According to GLLB-SC, W2MoS3Se3 (Cm) has a hole effective mass m_h* harmonically averaged over directions of 0.783 mₑ.